Calculations on SrTa2Cl12 (No. 122) (no spin) with r2SCAN+rVV10 yield a mass density of 3.07 g/cc and a cohesive energy (E_coh) of 4.16 eV atom⁻¹.

With rev-vdW-DF2, we obtain for LiPaN2 (R-3m) a mass density of 8.81 g/cc.

Calculations on BaSn2OF4 (No. 139) with r2SCAN+rVV10 yield a mass density of 5.68 g/cc, an energy relative to competing phases of 119 meV per atom and a cohesive energy (E_coh) of 4.73 eV atom⁻¹.

Calculations on LiAcSb2Se (I4/mmm) with r2SCAN+rVV10 yield a mass density of 6.94 g/cc, an energy relative to competing phases of 36 meV per atom, a cohesive energy (E_coh) of 3.99 eV atom⁻¹ and a N(EF) of 0.31 per eV per atom.

With r2SCAN meta-GGA, we obtain for HfGa (No. 63) a mass density of 11.16 g/cc, an energy relative to competing phases of -40 meV per atom, a cohesive energy (E_coh) of 5.20 eV atom⁻¹ and a N(EF) of 0.45 per eV per atom.

With r2SCAN meta-GGA, we obtain for ThP2 (No. 62) a mass density of 7.39 g/cc, an energy relative to competing phases of 31 meV per atom, a cohesive energy (E_coh) of 5.48 eV atom⁻¹ and a N(EF) of 0.10 per eV per atom.

When SrPo (Fm-3m) is measured, the density is 6.3 g/cm³ (halite type). With r2SCAN+rVV10, we obtain for rock-salt SrPo a mass density of 6.23 g/cc, an energy relative to competing phases of -368 meV per atom and a cohesive energy (E_coh) of 3.96 eV atom⁻¹.

Calculations on BaSrGeO4 (Pnma) with r2SCAN meta-GGA yield a mass density of 5.46 g/cc, an energy relative to competing phases of 6 meV per atom and a cohesive energy (E_coh) of 5.46 eV atom⁻¹.

Experimentally, CuSe (P63/mmc) has a cohesive energy of 603 kJ/mol, or 3.12 eV per atom (heats of formation). Experimentally, CuSe (klockmannite, P63/mmc) has a density of 6.12 g/cm³ (calculated from X-ray cell). Calculations on CuSe (No. 129) with r2SCAN+rVV10 yield a mass density of 6.28 g/cc, a cohesive energy (E_coh) of 3.54 eV atom⁻¹ and a N(EF) of 0.68 per eV per atom.

With rev-vdW-DF2, we obtain for Se2S (No. 5) a mass density of 4.29 g/cc and an energy relative to competing phases of 29 meV per atom.

With r2SCAN meta-GGA, we obtain for Sn2BrF3 (No. 198) a mass density of 4.76 g/cc, an energy relative to competing phases of -14 meV per atom and a cohesive energy (E_coh) of 3.78 eV atom⁻¹.

With r2SCAN meta-GGA, we obtain for MoPtSi (No. 62) a mass density of 12.24 g/cc, an energy relative to competing phases of 71 meV per atom, a cohesive energy (E_coh) of 5.83 eV atom⁻¹ and a N(EF) of 0.41 per eV per atom.